Simulation summary

crystal  symmetry  case  theory  remark  result
monoclinic CoRuNi₄Cu₆  #8  -  DFT-PBEsol  -  DOS within ~0.4 eV of EF 1.046 states/eV per atom; degree of spin polarisation around EF -19.26 %; maximum atom-resolved spin moment 1.286 Bohr magnetons; mixing energy relative to RuNi₂Cu₃ and CoNi₂Cu₃ in the Pm structure 7.400 meV per atom
cubic CrAg₇  #225  point defect v_Ag[0] (next to 12 Ag), Cr-rich environment, 32 atoms per supercell  DFT-HSE06  doubtful: it includes the strain energy of another functional's geometry  formation enthalpy 0.89 eV